DFT results

An F atom (bonded to S; F-S 1.66 Å) of intact adsorbed SF4 on OH-terminated amorphous HfO2 (6.7 OH nm⁻²) (coverage 0.84 per nm²) was studied in r2SCAN ΔSCF on r2SCAN+rVV10 geometries (remark: not checked against measurements; one small patch, and a learned potential made the glass), where its F 1s XPS peak shift on the binding-energy scale (zero at F bonded to S in gas-phase SF4, with its heavy neighbor 1.66 Å away) equals -1.21 eV, its initial-state part of the F 1s shift (relative to F bonded to S in gaseous SF4, 1.66 Å from its heavy neighbour) equals 0.59 eV and its final-state (screening) part of the F 1s shift (relative to F bonded to S in gaseous SF4, 1.66 Å from its heavy neighbour) equals -1.80 eV.